formula; symmetry; theory; result
CaPt₅Si₂; I4/mmm, no. 139; r2SCAN; "crystallographic density Dx 14.34 g cm⁻³; formation energy with respect to competing phases 271 meV atom⁻¹; cohesive energy per atom 5.63 eV per atom; density of states at the Fermi level 0.23 per eV per atom"
Ti₆RhGa₅; Immm, no. 71; r2SCAN; "crystallographic density Dx 6.63 g cm⁻³; formation energy with respect to competing phases 24 meV atom⁻¹; cohesive energy per atom 4.54 eV per atom; density of states at the Fermi level 0.58 per eV per atom"
KLiSn; Cmcm, no. 63; r2SCAN; "crystallographic density Dx 2.42 g cm⁻³; formation energy with respect to competing phases 111 meV atom⁻¹; cohesive energy per atom 2.14 eV per atom; density of states at the Fermi level 0.30 per eV per atom"
Zn₄TeSe₃; I4̄2m, no. 121; r2SCAN; "crystallographic density Dx 5.39 g cm⁻³; formation energy with respect to competing phases 15 meV atom⁻¹; cohesive energy per atom 2.73 eV per atom"
delafossite SmCuO₂; -; r²SCAN+U+rVV10; "crystallographic density Dx 6.24 g cm⁻³; formation energy with respect to competing phases 48 meV atom⁻¹"
LaTb2Se4; I-42d; r²SCAN+rVV10; "crystallographic density Dx 7.51 g cm⁻³; formation energy with respect to competing phases 73 meV atom⁻¹; density of states at the Fermi level 0.71 per eV per atom"
Cd₄ZnSe₅; I4̄, no. 82; r2SCAN; "crystallographic density Dx 5.50 g cm⁻³; formation energy with respect to competing phases 4 meV atom⁻¹; cohesive energy per atom 2.62 eV per atom"
Co5Ga6; Immm; r2SCAN; "crystallographic density Dx 8.68 g cm⁻³; formation energy with respect to competing phases 11 meV atom⁻¹; cohesive energy per atom 3.88 eV per atom; density of states at the Fermi level 0.40 per eV per atom"